First-principles data

## CrFe4Pd (space group F-43m)
r2SCAN meta-GGA results
Cr-site Vzz: 0.00 ×10²¹ V/m²
Fe-site Vzz: -9.99 ×10²¹ V/m²
EFG asymmetry (Fe): 0.00
Pd-site Vzz: 0.00 ×10²¹ V/m²

## Ag4AlF7 (space group #12)
r2SCAN meta-GGA results
Al-site Vzz: 2.63 ×10²¹ V/m²
EFG asymmetry (Al): 0.22
abs(CQ) for Al: 9.32 MHz
highest nuclear quadrupole resonance frequency of aluminum: 2.77 MHz